Calculated properties

CCSD(T)//ωB97X-D3(BJ) run on the gas-phase dissociation ZnCpMe → ZnMe + Cp (remark: not checked against measurements) finished: bond dissociation energy at 0 K = 3.39 eV
rev-vdW-DF2 run on SiBr2 adsorbed on Mo/Si-terminated tetragonal MoSi2(110) (remark: some starts fell apart, so it may be short-lived) finished: shortest bond from adsorbate Br to surface Mo = 2.62 Å, shortest bond from adsorbate Si to surface Si = 2.37 Å, shortest bond from adsorbate Si to surface Mo = 3.18 Å, Br-Si bond length within the adsorbate = 2.63 Å
r²SCAN+rVV10 run on α-cristobalite SiO2(101) with 4.9 single silanols per nm², band of the O-H stretch of hydrogen-bonded OH bonded to Si (one mode per cell) at the reacting site after the step Ta-O-H* + HfCl4 → Ta-O-HfCl3* + HCl (earlier: TaCl5 binds at O-H and loses Cl as HCl, then H2O replaces the grafted group's Cl with OH, releasing HCl (four times)), 1.6 nm² cell (remark: such values missed their lab check in r2SCAN+rVV10; the product may have lower forms; rough for a hydrogen-bonded group) finished: anharmonic wavenumber (Morse estimate) = 3248 cm-1
r2SCAN run on OsAl (space group Pm-3m), Br interstitial (Br(i)), under 1 bar of Br2, if no compound forms (remark: not checked against measurements; the small cell strains the interstitial, raising its energy) finished: log10 of the solubility in Br atoms per host atom (100 °C) = -117.8, log10 of the solubility in Br atoms per host atom (400 °C) = -67.5, log10 of the solubility in Br atoms per host atom (800 °C) = -44.2
DD-r²SCAN run on alpha-germanium, Si–vacancy pair (V(Ge)–Si(Ge)), net spin 2 μB at charge -2 and 1 μB at charge -3 (remark: the spin is unsure; the pair isn't bound at some charges; depends on the cell's size; such values missed their lab check) finished: relaxation energy (charge -2, from the geometry of charge -3) = 0.05 eV, Huang Rhys factor (charge -2, from the geometry of charge -3) = 5.0, effective phonon energy (charge -2, along the -2/-3 configuration coordinate) = 10 meV, relaxation energy (charge -3, from the geometry of charge -2) = 0.07 eV, Huang Rhys factor (charge -3, from the geometry of charge -2) = 6.1, effective phonon energy (charge -3, along the -2/-3 configuration coordinate) = 11 meV
B3LYP-D4/C-PCM run on TS2 for the aqueous HCl cleavage of the Zr-N bond in the Zr(OH)3-NH2 cluster modelling an oxidized Zr nitride surface, 3 further explicit waters, etchant at 1 mol/L, its parts already together, a path on which the metal first binds the new group; at this point: Zr-O forms and Zr-N breaks finished: Zr-N distance (bond to the leaving group) = 2.975 Å, magnitude of the imaginary frequency = 168 cm-1, Zr-O distance (forming bond) = 2.381 Å, angle between the forming bond and the bond to the leaving group = 61 degrees
PBEsol on HSE06 geometries run on baddeleyite-type hafnium oxide, Rh-for-Hf substitution (Rh(Hf)), charge -2, spin 1/2, about C1 symmetry finished: net spin on all the Hf atoms = 0.03 electrons, net spin on all the O atoms = 0.22 electrons, net spin on all the Rh atoms = 0.75 electrons
r2SCAN run on Ti diffusion along the Σ3 (112)[1-10] symmetric tilt grain boundary in bcc W (remark: this method missed its lab check) finished: activation energy including any defect formation (along [1-10]) = 4.91 eV, activation energy including any defect formation (along [11-1]) = 4.85 eV, activation energy in the easiest direction minus the bulk's = -0.72 eV, activation energy in the easiest direction minus the bulk's, plus the segregation energy = -0.58 eV
r²SCAN on HSE06 geometries run on 4H-silicon carbide, Ag-for-Si substitution (Ag(Si)), 4H polytype, charge -1, spin 1, on the hexagonal site of Si, about C3v symmetry, nucleus: Ag with 4 C at 2.13 to 2.15 Å, part of the defect, 2.14 Å from the atom with the most spin finished: net spin on the atom (in its Voronoi cell) = 0.343 electrons
RPBE//rev-vdW-DF2 run on splitting of Zn(C2H5)2* into Zn(C2H5)* and C2H5* on the (0001) face of ruthenium with preadsorbed oxygen at 9.8 × 10¹⁴ cm⁻², 1.02 nm² cell (remark: any barrier to entering the layer is left out) finished: energy of the transition state relative to the gas-phase reactant = 0.35 eV
HSE06 run on Si vacancy containing 4 H atoms close to the interface between Si3N4 and the underlying Si(001), 1.2 Å into the Si from interface 1 (remark: one site in one model) finished: net spin moment (charge state 0) = 0.00 μB
r2SCAN run on substitutional Ge on the W site in amorphous W39Si23N38, mean over sites (remark: not checked against measurements; a learned potential made the glass; some hops don't start from their lowest state; some hops differ from the host atom's; sites were chosen for an easy hop of the host's atom) finished: binding energy to a neighbouring W vacancy (positive if they attract) = 0.21 eV